Simulation summary

## SbAsO4 [I41/a, #88]
r2SCAN results
reciprocal of the direction-averaged inverse hole effective mass: 1.079 m_e
highest Gamma-point phonon wavenumber of the calculated cell: 788.8 cm-1

## LaFBrI [R3m, #160]
r²SCAN+D3(BJ) results
remark: doubtful
reciprocal of the direction-averaged inverse hole effective mass: 0.920 m_e

## YAlO3 [R32, #155]
mBJ results
remark: doubtful
reciprocal of the direction-averaged inverse hole effective mass: 1.911 m_e

## ordered Rb0.5K2.5P [P3m1, #156]
r2SCAN results
remark: doubtful
reciprocal of the direction-averaged inverse hole effective mass: 1.787 m_e

## KRbMg2Bi2 [P4mm]
PBEsol results
remark: doubtful
reciprocal of the direction-averaged inverse hole effective mass: 0.415 m_e

## K5AuSb2 [R-3m]
r2SCAN results
remark: doubtful
reciprocal of the direction-averaged inverse hole effective mass: 0.957 m_e

## Mg5NiO6 [C2/m, #12]
r2SCAN results
reciprocal of the direction-averaged inverse hole effective mass: 1.522 m_e
largest local spin magnetic moment μ_spin: 1.666 Bohr magnetons

## ordered In0.5Al0.5S [Cm, #8]
rVV10 results
reciprocal of the direction-averaged inverse hole effective mass: 0.428 m_e
Voigt–Reuss–Hill shear modulus: 14.16 GPa
E_Hill: 35.84 GPa
VRH Poisson's ratio: 0.265
polycrystalline longitudinal sound velocity: 3.608 km s⁻¹

## CsRb2TaTe4 [I-42m]
PBEsol results
reciprocal of the direction-averaged inverse hole effective mass: 0.796 m_e
elastic modulus C11: 25.82 GPa
elastic modulus C12: 4.20 GPa
elastic modulus C13: 3.95 GPa
elastic modulus C33: 26.95 GPa

## Na2Li2CaP2 [R-3m, #166]
WC results
remark: doubtful
reciprocal of the direction-averaged inverse hole effective mass: 0.379 m_e

## RbNaS [P-6m2, #187]
MS2 results
reciprocal of the direction-averaged inverse hole effective mass: 1.003 m_e

## Ba2SiF8 [C2/m, #12]
HSE06 results
remark: doubtful
reciprocal of the direction-averaged inverse hole effective mass: 2.580 m_e